DFT results

Ga5SbSe9, isolated sheet by DFT-PBEsol (remark: doubtful) -> ionisation energy 5.7 eV
PbBrI, isolated sheet by DFT-PBE (remark: doubtful) -> ionisation energy 6.9 eV
SnS2, sheet by hybrid DFT (HSE06) -> ionisation energy 7.4 eV
InGaS2, sheet, -1% biaxial strain in its plane by RPBE (remark: doubtful) -> ionisation energy 6.4 eV
Bi2Se3 (bismuth selenide), isolated sheet by HSE06@PBE -> ionisation energy 6.0 eV
WS2 (tungsten sulfide), isolated sheet by hybrid DFT (HSE06) -> ionisation energy 6.3 eV
Ge5SiP6, isolated sheet, under an in-plane biaxial strain of +4.8% by HSE06+D3(BJ) -> ionisation energy 6.0 eV
Hf3S5Se, sheet by SCAN -> ionisation energy 6.5 eV
Y2OSe2, isolated sheet, constrained to the Bi2OSe2 lattice by DFT-PBEsol -> ionisation energy 4.8 eV
PbSn3O4 (lead tin oxide), isolated sheet, uniaxially strained by +2.4% along a shortest lattice vector by HSE06@PBE (remark: doubtful) -> ionisation energy 5.3 eV
SnGePCl, isolated sheet, under an in-plane biaxial strain of +0.75% by DFT-PBEsol -> ionisation energy 5.6 eV
Zr2S3Se, sheet, on the lattice of Sn2S3Se by DFT (r2SCAN) (remark: doubtful) -> ionisation energy 6.4 eV
BiI3 (bismuth iodide), isolated sheet by PW91 -> ionisation energy 6.4 eV
Sn3S4Se2, sheet by HSE06@PBE (remark: doubtful) -> ionisation energy 6.6 eV
Sn2ZrPtS4Se4, isolated sheet, in-plane uniaxial ε = +3%, ⊥ shortest lattice translation, other dimensions kept constant by DFT (r2SCAN) -> ionisation energy 6.3 eV
CoIrCl6 (cobalt iridium chloride), isolated sheet by HSE03 -> ionisation energy 7.3 eV